Calculated properties

rhombohedral Pb<sub>3</sub>CdSnTe<sub>5</sub> in R3m, no. 160 (under biaxial strain of +1.6% in the (0001) plane) was studied in DFT (PBEsol), where its volume per atom equals 32.0 Å³ per atom.

Within SOGGA, Ti2SbBi in R-3m is found to have a mean density of states in a window of roughly ±0.2 eV centred on E<sub>F</sub> of 0.828 states/eV per atom and a mean Fermi velocity ⟨v<sub>F</sub>⟩ of 2.509 10⁵ m/s.

Within DFT (PBEsol), hexagonal TaB<sub>2</sub> (under biaxial strain of +3% in the (10-10) plane) is found to have a spectral reflectance at 589 nm of 71.18 %, a n(589 nm) of 1.954, an optical extinction coefficient at a wavelength of 589 nm of 4.288, a n(193 nm) of 2.198 and an optical extinction coefficient at a wavelength of 193 nm of 2.047.

monoclinic Ge<sub>4</sub>SSe<sub>2</sub>Te in P2/m, no. 10 (external pressure of 1.5 GPa) was studied in r2SCAN meta-GGA, where its unit cell dimension a equals 6.866 Å, its length of lattice vector b equals 3.974 Å, its c equals 6.887 Å, its volumetric mass density equals 5.704 g/cm3 and its mean nearest-neighbour (NN) spacing equals 2.777 Å.